Calculated properties

[RPBE ΔSCF on r2SCAN+rVV10 geometries] pristine rhodium (111) substrate, surface Rh atom (bonded to 9 Rh, and to C of the adsorbate; 0.1 Å above the adsorbate-free surface's top heavy atom) beside intact adsorbed Ru(EtCp)2, adsorbate coverage of 1.01 per nm² (remark: its lab check passed, but had no case like this; partly dissociated, with a bond stretched by over 18%): BE(Rh 3d5/2) relative to the Fermi edge with single-line experimental calibration = 307.03 eV, Rh 3d5/2 binding energy shift relative to the substrate peak = -0.19 eV